Calculated properties

| formula | space group | case | theory | remark | result | measured |
|---|---|---|---|---|---|---|
| LiZnH3 | R-3c, No. 167 | - | r2SCAN meta-GGA | - | direction-averaged optical dielectric constant 4.101; long-wavelength index of refraction (isotropic average) 2.025; optical anisotropy Δn (ne − no) -0.078 | - |
| Mg2Zn2STe3 | Pmm2, No. 25 | - | DFT-LDA | doubtful | direction-averaged optical dielectric constant 6.998; long-wavelength index of refraction (isotropic average) 2.645 | - |
| Rb2Li2ThO4 | C2/m, No. 12 | - | HLE16 | - | direction-averaged optical dielectric constant 2.788; long-wavelength index of refraction (isotropic average) 1.670 | - |
| NaKAuP | Ama2, No. 40 | - | DFT (PBEsol) | doubtful | direction-averaged optical dielectric constant 9.012; long-wavelength index of refraction (isotropic average) 3.002 | - |
| AgAlO2 | Pna2_1, No. 33 | +4.5% uniaxial strain parallel to [001] | DFT (PBEsol) | doubtful | direction-averaged optical dielectric constant 4.612; long-wavelength index of refraction (isotropic average) 2.148 | - |
| CdZn2S3 | Cc, No. 9 | - | r2SCAN meta-GGA | - | direction-averaged optical dielectric constant 5.482; long-wavelength index of refraction (isotropic average) 2.341 | - |
| Al3GaS3Se3 | R3, No. 146 | - | HLE16 | - | direction-averaged optical dielectric constant 7.737; long-wavelength index of refraction (isotropic average) 2.781 | - |
| InGaSTe2 | Cc | - | r²SCAN+D4 | - | direction-averaged optical dielectric constant 7.251; long-wavelength index of refraction (isotropic average) 2.693 | - |
| Sr4Br3Cl5 | Pm, No. 6 | - | DFT (PBEsol) | - | direction-averaged optical dielectric constant 3.000; long-wavelength index of refraction (isotropic average) 1.732 | - |
| Rb4BeAs2 | R-3m, No. 166 | - | GAM | doubtful | direction-averaged optical dielectric constant 4.821; long-wavelength index of refraction (isotropic average) 2.196 | - |
| Al4CO4 | Cmc2_1, No. 36 | - | r²SCAN+D4 | - | direction-averaged optical dielectric constant 3.143; long-wavelength index of refraction (isotropic average) 1.773 | Al4CO4 (orthorhombic): refractive index 1.985 (at 589 nm, least principal value) |
| Ga3BP4 | R3m, No. 160 | - | DFT (PBEsol) | doubtful | direction-averaged optical dielectric constant 10.72; long-wavelength index of refraction (isotropic average) 3.274 | - |
| BaSr2CaS4 | Cmmm | - | DFT (PBEsol) | - | direction-averaged optical dielectric constant 5.030; long-wavelength index of refraction (isotropic average) 2.243 | - |
| La3AlS6 | P3m1, No. 156 | - | DFT (PBEsol) | doubtful | direction-averaged optical dielectric constant 9.151; long-wavelength index of refraction (isotropic average) 3.025 | - |
| NaLiCdTiO4 | I-4 | +3% biaxial strain in the (001) plane | r²SCAN+D3(BJ) | - | direction-averaged optical dielectric constant 3.402; long-wavelength index of refraction (isotropic average) 1.844; optical anisotropy Δn (ne − no) 0.024 | - |
| Al4PAs2Sb | I-42m, No. 121 | - | DFT (PBEsol) | doubtful | direction-averaged optical dielectric constant 10.08; orientation-averaged phonon thermal conductivity at room temperature 30.97 W m-1 K-1; κL perpendicular to c at room temperature 31.93 W m-1 K-1; lattice thermal conductivity in the c direction at room temperature 29.07 W m-1 K-1; average κL at room temperature (isotopically pure) 31.39 W m-1 K-1; long-wavelength index of refraction (isotropic average) 3.175 | - |
| Te2SeSO8 | Cm, No. 8 | - | HLE16 | - | direction-averaged optical dielectric constant 4.060; long-wavelength index of refraction (isotropic average) 2.015 | - |
| GaAl4Sb5 | I-4 | - | r²SCAN+D3(BJ) | - | direction-averaged optical dielectric constant 10.99; long-wavelength index of refraction (isotropic average) 3.315 | - |
| SrScTe3 | C2/m, No. 12 | - | DFT (PBEsol) | doubtful | direction-averaged optical dielectric constant 10.29; long-wavelength index of refraction (isotropic average) 3.208 | - |
| B2 BaTe | - | (001) biaxial strain, ε = -1% | DFT (PBEsol) | doubtful | direction-averaged optical dielectric constant 9.581; long-wavelength index of refraction (isotropic average) 3.095 | unstrained BaTe (cubic, Fm-3m): refractive index 2.44 (at 589 nm, 298 K); unstrained BaTe (rock-salt, Fm-3m): electronic permittivity 5.66 |
| AgInS2 | C2/m, No. 12 | - | r2SCAN meta-GGA | - | direction-averaged optical dielectric constant 6.265; long-wavelength index of refraction (isotropic average) 2.503 | AgInS2 (chalcopyrite, I-42d): refractive index 2.5 |
| Al5P4As | Imm2, No. 44 | - | DFT (PBEsol) | doubtful | direction-averaged optical dielectric constant 8.542; orientation-averaged phonon thermal conductivity at room temperature 38.19 W m-1 K-1; average κL at room temperature (isotopically pure) 38.19 W m-1 K-1; long-wavelength index of refraction (isotropic average) 2.923 | - |
| Sr4SbPBr2 | I-4m2, No. 119 | - | DFT-LDA | doubtful | direction-averaged optical dielectric constant 6.565; long-wavelength index of refraction (isotropic average) 2.562 | - |
| half-Heusler ZrRhBi | - | (001) biaxial strain, ε = +2% | DFT (PBEsol) | doubtful | direction-averaged optical dielectric constant 19.50; long-wavelength index of refraction (isotropic average) 4.416 | - |